DFT results

- reactant complex of the gas-phase abstraction Ru(CH2CHCHCH2)(PhEt) + Cl → Ru(cyclo[C(CHCH3)CHCHCHCHCH])(CH2CHCHCH2) + HCl, doublet; PhEt: ethylbenzene: ωB97M-V//ωB97X-D3(BJ) (remark: not checked against measurements) enthalpy relative to the separated reactants at 298 K -171.9 kJ/mol